Simulation summary

Calculations on the etch step (*O)SiF3 + HF(g) + NH3(g) → *OH + NH3(g) + SiF4(g) (HF breaking the last Si-O back bond, with NH3 as the proton's relay; once the site has reacted with 2 HF) on α-quartz SiO2(10-10) with 7.6 vicinal silanols per nm² (1.31 nm² cell) with rev-vdW-DF2//r2SCAN+rVV10 (remark: r2SCAN+rVV10 missed its lab check on barriers; a higher saddle may lie on the way) yield an E_TS (relative to separated reactants) of -0.29 eV and a reverse barrier from the adsorbed products of 0.89 eV. Calculations on the reaction Ge-Ge + H2 → Ge-H + H-Ge of one molecule with one Ge-Ge bond in amorphous GeSe network (site-averaged over 3 representative bonds) with PBE0-D3(BJ) on r2SCAN+rVV10 geometries (remark: barely checked against measurements; a learned potential made the glass; probably about 0.2 eV too low, to judge by coupled cluster on molecules; many such bonds gave no path; a higher saddle may lie on the way; at some sites it includes a lasting rearrangement of the glass) yield a TS energy (relative to the isolated molecule and bare glass) of 1.42 eV.